crystal & symmetry & system & theory & maximum distance from Zn to its first-shell neighbors [Å] & strain along the (001) plane normal [%] \\
\hline
ordered Mg$_{0.5}$Zn$_{0.5}$S & Cm, No. 8 & -1.2% biaxial strain in the (001) plane & r2SCAN & 2.345 & 0.927 \\